triclinic BaCl8H2Sn (P-1)
functional: r2SCAN+rVV10
electron mass (at 15° from [10−1]): 0.64 m_e
electron mass (at 25° from the normal to the ac plane): 1.0 m_e
electron mass (at 17° from [111]): 2.0 m_e